orthorhombic ordered BaGe$_{0.5}$Si$_{0.5}$P$_{2}$ (space group Cmc2$_{1}$, no. 36) was studied in r2SCAN meta-GGA, where its ρ equals 3.87 g cm⁻³ and its E$_{coh}$ per atom equals 4.01 eV per atom.

Within r2SCAN meta-GGA, monoclinic sodium indium ruthenium oxide (NaIn$_{4}$Ru$_{3}$O$_{14}$) (space group C2, no. 5) is found to have a ΔE$_{f}$ of -1.5 eV per atom.

tetragonal rubidium titanium arsenide (RbTi$_{2}$As$_{2}$) (space group I4/mmm, no. 139) was studied in r2SCAN meta-GGA, where its ρ equals 4.17 g cm⁻³, its E$_{coh}$ per atom equals 4.00 eV per atom and its DOS(E$_{F}$) equals 0.61 per eV per atom.

orthorhombic CuSeS$_{3}$ (space group P2$_{1}$2$_{1}$2$_{1}$, no. 19) was studied in r2SCAN+rVV10, where its ΔE$_{f}$ equals -0.1 eV per atom.

monoclinic Sr$_{2}$TeO$_{5}$ (space group C2/m, no. 12) (no spin) was studied in r2SCAN meta-GGA, where its mean atomic volume equals 14 Å³/atom.

monoclinic FeGeF$_{7}$ (space group P2$_{1}$/c, no. 14) was studied in r2SCAN+U+rVV10, where its mean atomic volume equals 12 Å³/atom.

Within r2SCAN+U, monoclinic magnesium manganese scandium oxide (MgMnScO$_{4}$) (space group P2/m, no. 10) is found to have a ρ of 3.95 g cm⁻³ and an E$_{hull}$ (compound itself excluded from the hull) of 50 meV atom⁻¹.

trigonal Fe$_{2}$Al intermetallic (space group P$\bar{3}$m1, no. 164) was studied in the learned potential PET-OMATPES, at its own relaxed structure and not DFT's, where its V$_{0}$ (MLIP-relaxed structure) equals 12.26 Å³/atom, its formation energy from a machine learning potential at its own optimized geometries equals -0.231 eV per atom and its energy relative to competing phases from a machine-learning potential at its own optimized geometries equals -23 meV atom⁻¹.

Within r2SCAN meta-GGA, tetragonal Mn$_{4}$Si$_{2}$B (space group I4/mmm, no. 139) is found to have a shear modulus of elasticity of 57 GPa and an elastic modulus of 142 GPa.

Within r2SCAN meta-GGA, tetragonal dicalcium silicate (Ca$_{2}$SiO$_{4}$) (space group P$\bar{4}$2m, no. 111) is found to have a shear modulus of elasticity of 11 GPa and an elastic modulus of 32 GPa. In experiments on Ca2SiO4 (phase not stated), the Young's modulus is 140 GPa.

LuMnCoSi2 (space group P4/nmm) was studied in r2SCAN meta-GGA, where its ρ equals 7.89 g cm⁻³, its E$_{hull}$ (compound itself excluded from the hull) equals 2 meV atom⁻¹, its E$_{coh}$ per atom equals 5.00 eV per atom and its DOS(E$_{F}$) equals 0.39 per eV per atom.

The (11$\bar{2}$6) surface plane of rhombohedral Nb$_{2}$Mn$_{3}$Be intermetallic (space group R$\bar{3}$m, no. 166) (no spin) was studied in DFT (PBEsol), where its electron work function equals 4.4 eV.

Within r2SCAN+U, monoclinic magnesium vanadium oxide (Mg$_{11}$V$_{5}$O$_{16}$) (space group Pm, no. 6) (remark: the magnetic order is undecided) is found to have a net magnetic moment μ of 0.0 μ_B/atom.

Within r2SCAN meta-GGA, monoclinic lanthanum palladium iridium oxide (La$_{2}$PdIrO$_{6}$) (space group P2$_{1}$/c, no. 14) is found to have a ρ of 8.26 g cm⁻³, an E$_{hull}$ (compound itself excluded from the hull) of 46 meV atom⁻¹ and an E$_{coh}$ per atom of 5.87 eV per atom.

Within r2SCAN meta-GGA, orthorhombic Ba$_{2}$LuO$_{3}$(O$_{2}$) (space group Pmn2$_{1}$, no. 31) (remark: the magnetic order is undecided) is found to have a net magnetic moment μ of 0.1 μ_B/atom.

orthorhombic niobium molybdenum oxide (NbMoO$_{4}$) (space group Cmmm, no. 65) was studied in r2SCAN+U, where its stabilization energy of the most stable spin configuration found, collinear or not, relative to the trial's own configuration equals 0.0 meV per magnetic atom, its frozen-geometry noncollinear (NCL) energy gain equals 0.0 meV per magnetic atom, its E(lowest collinear) − E(noncollinear) equals 0.0 meV per magnetic atom, its noncoplanar energy gain ΔE vs. the lowest collinear or coplanar spin arrangement equals 0.0 meV per magnetic atom, its ΔE = E(FM) − E(lowest order, noncollinear included) equals 69 meV per magnetic atom and its magnetisation μ₀M with spins free to rotate equals 0.00 T.

trigonal nickel germanide (NiGe$_{4}$) (space group P3$_{1}$21, no. 152) was studied in r2SCAN meta-GGA, where its ρ equals 6.94 g cm⁻³, its E$_{hull}$ (compound itself excluded from the hull) equals 218 meV atom⁻¹, its E$_{coh}$ per atom equals 3.92 eV per atom and its DOS(E$_{F}$) equals 0.36 per eV per atom.

tetragonal manganese tin oxide (MnSnO$_{4}$) (space group I4$_{1}$md, no. 109) was studied in a test of r2SCAN+U's magnetic order (no splitting calculated), where its HSE06-calculated average altermagnetic (AM) splitting of opposite-spin bands equals 0.000 eV.

Within r2SCAN0, hexagonal Ca$_{3}$La$_{3}$(BO$_{3}$)$_{5}$ (space group P6$_{3}$mc, no. 186) is found to have a calculated VBM–CBM gap of 7.7 eV.

rutile MnF2 (space group P42/mnm) was studied in HSE06 hybrid DFT, where its calculated VBM–CBM gap equals 4.8 eV. Experiment gives it a band gap of 9.0 eV (rutile).

Within r2SCAN meta-GGA, monoclinic silver hafnium oxide (Ag$_{2}$HfO$_{3}$) (space group C2/m, no. 12) is found to have a net magnetic moment μ of 0.0 μ_B/atom.

Within r2SCAN+rVV10, monoclinic RuSF$_{2}$ (space group P2$_{1}$/c, no. 14) is found to have a ΔE$_{f}$ of -1.4 eV per atom.

In3MoO6 (space group R3) (start: HSE06) was studied in spin-polarised G0W0 from HSE06, where its energy of the lowest unoccupied d state relative to the CBM (G0W0 on HSE06) equals 2.43 eV.

Within r2SCANh, monoclinic Lu$_{2}$MgWO$_{4}$N$_{2}$ (space group P2$_{1}$, no. 4) is found to have a calculated smallest valence-to-conduction band separation at the same k-point of 4.18 eV, a calculated E$_{gap}$ with SO coupling of 4.02 eV, a ρ of 9.47 g cm⁻³ and an E$_{hull}$ (compound itself excluded from the hull) of 100 meV atom⁻¹.